Q: What does PBEsol give for Co₃Ga₂Ge [Cmmm, #65] (ferromagnetic (001) sheets with alternating magnetization)?
A: The volume is 12 Å³ per atom.

Q: What does PBEsol give for CeLaCd₃Pb₃ [P-4m2, #115] (+2.4% isotropic strain within the (100) plane)?
A: The volume is 27 Å³ per atom.

Q: What does SCAN give for Cs₆AgAuO₂ [P-6m2, #187]?
A: The volume is 38 Å³ per atom.

Task: estimate the r2SCAN result for Pt₂NiSi₃ [R3m, #160].
Answer: volume 15 Å³ per atom

Task: estimate the HSE06 result for HfMn₂As₂ [I4/mmm, #139].
Answer: volume 15 Å³ per atom

Task: estimate the HSE06 result for Au₄AgIn [Cmmm, #65].
Answer: volume 18 Å³ per atom

Task: estimate the HSE06 result for MgCd₃ZnS₃Se₂ [Cm, #8] (Cm site ordering, fraction of unlike pairs = 37%).
Answer: volume 25 Å³ per atom

Task: estimate the PBEsol result for MgHgZn₂Te₄ [C2, #5].
Answer: volume 31 Å³ per atom